clean InAs (110), reaction GaCl3(g) → GaCl2* + Cl* (dissociative adsorption; GaCl2 goes to the As atom and Cl to the In atom) at two bonded surface atoms (bare In and bare As), surface supercell of 1.57 nm² by ωB97M-V//r2SCAN+rVV10 (remark: not checked against measurements) → pre-reaction adsorption energy, negative when bound -2.31 eV, reaction energy from separated reactants to product -1.85 eV
reaction NiCp(NO)(g) + 1/2 (CH3)3CNH2(g) → Ni(s) + 9/4 C2H4(g) + 3/2 HCN(g) + CO(g) by r2SCAN+rVV10//rev-vdW-DF2 (remark: this method missed its lab check, putting depositions too far uphill) → reaction energy (electronic) 2.48 eV, free energy change of the reaction at 200 °C, 1 bar of each gas -0.40 eV, free energy change of the reaction at 300 °C, 1 bar of each gas -0.94 eV, free energy change of the reaction at 400 °C, 1 bar of each gas -1.47 eV